First-principles data

With WC, we obtain for LiTaOsGe (F-43m) a conduction-band effective mass of 0.36 mₑ.

With DFT-r2SCAN, we obtain for ordered Ba₀.₂₅Sr₀.₇₅ClBr (I4mm) (remark: doubtful) a conduction-band effective mass of 0.43 mₑ.

With DFT-r2SCAN, we obtain for CdIn₂SiP₄ (I4̄2m) a conduction-band effective mass of 0.14 mₑ.

With DFT-r2SCAN, we obtain for Na₂LiH₃I₂ClBr₃ (P1) a conduction-band effective mass of 0.42 mₑ.

Calculations on Pb₂BiSbSe₅ (Cm) with MS-B86bl yield a conduction-band effective mass of 0.16 mₑ.

Calculations on ordered AuGaSe₁.₅S₀.₅ (Pm) with r2SCAN+D3(BJ) yield a conduction-band effective mass of 0.28 mₑ.

With TASK, we obtain for ordered SrSe₀.₂₅Te₀.₅S₀.₂₅ (Cmmm) a conduction-band effective mass of 0.37 mₑ.

Calculations on Mg₂AsN₃ (Cmc2₁) with DFT-r2SCAN yield a conduction-band effective mass of 0.29 mₑ.

Calculations on ordered CrSe₁.₂₅S₀.₇₅ (Cm) with r2SCAN+rVV10 yield a conduction-band effective mass of 1.27 mₑ.

With DFT-r2SCAN, we obtain for Lu2NSeF (C2/m) (remark: doubtful) a conduction-band effective mass of 0.46 mₑ.

Calculations on Cs₄OBrI (I4mm) with DFT-PBEsol yield a conduction-band effective mass of 0.37 mₑ.

With DFT-r2SCAN, we obtain for HgZn₂Te₃ (C222₁) a conduction-band effective mass of 0.07 mₑ.

Calculations on In4AlSbP4 (Imm2) with BEEF-vdW yield a conduction-band effective mass of 0.04 mₑ.

With DFT-PBEsol, we obtain for KAgAcScSe₄ (P2/m) a conduction-band effective mass of 0.52 mₑ.

With TASK, we obtain for Zn₅CdS₂Se₄ (P1) a conduction-band effective mass of 0.18 mₑ.

With DFT-r2SCAN, we obtain for Rb2SrCd2S4 (C2/m) a conduction-band effective mass of 0.30 mₑ.

With AM05, we obtain for KLi2Sb (R-3m) a conduction-band effective mass of 0.20 mₑ.

Calculations on Pb3Sc4O9 (R-3) with EV93 (remark: doubtful) yield a conduction-band effective mass of 0.44 mₑ.

With DFT-r2SCAN, we obtain for Li₉BiSb₂ (Immm) (remark: doubtful) a conduction-band effective mass of 0.35 mₑ.

With DFT-r2SCAN, we obtain for KLi₄NBr₂ (R3̄m) a conduction-band effective mass of 0.40 mₑ.

With DFT-HSE06, we obtain for Pb₂HgSSe₂ (P3m1) a conduction-band effective mass of 0.16 mₑ.

With mTASK, we obtain for CuNbO₃ (R3̄) (remark: doubtful) a conduction-band effective mass of 2.45 mₑ.

With DFT-PBEsol, we obtain for AlAsO4 (Cmmm) a conduction-band effective mass of 0.30 mₑ.

With SCAN+rVV10, we obtain for Te4Sb3AsCl4 (Cm) a conduction-band effective mass of 0.48 mₑ.